r2SCAN+rVV10 predicts that α-In$_{2}$Se$_{3}$-type AlInSeTe$_{2}$ monolayer, atomic planes Te/Al/Se/In/Te from bottom to top (polar form with its fourfold metal at the bottom, uniform polarization reversal at fixed lattice, starting from fourfold metal below and sixfold above, s = path length over all atoms) (remark: not checked against measurements) has a middle anion height relative to the mean metal height, up positive, at s = 0.36 Å of 0.31 angstrom, a middle anion height relative to the mean metal height, up positive, at s = 0.7 Å of 0.28 angstrom, a middle anion height relative to the mean metal height, up positive, at s = 1.05 Å of 0.22 angstrom, a middle anion height relative to the mean metal height, up positive, at s = 1.4 Å of 0.15 angstrom, a middle anion height relative to the mean metal height, up positive, at s = 1.74 Å of 0.07 angstrom and a middle anion height relative to the mean metal height, up positive, at s = 2.1 Å of -0.02 angstrom.